{"compound": "BaPdO2", "space_group": "Pnma", "method": "an optimally tuned hybrid (PBE-based, with a spin-orbit correction)", "calculated difference between the minimum direct gap and the fundamental gap with the optimally tuned hybrid functional [eV]": 0.13}
{"compound": "Ti₇Mn₈ZnH₂", "space_group": "No. 65", "method": "DFT (r2SCAN)", "volume per atom [A^3/atom]": 13.3}
{"compound": "Cu₂P₂O₇ (copper pyrophosphate)", "space_group": "No. 2", "method": "r2SCAN+rVV10", "largest atomic magnetic moment [Bohr magnetons]": 0.72, "magnetisation μ_0M [T]": 0.00, "energy advantage of parallel spin alignment over the best alternative arrangement [meV per magnetic atom]": -11}
{"compound": "Na₃MoN₃(001)", "space_group": "No. 12", "method": "DFT (r2SCAN)", "specific surface energy [J/m^2]": 0.60}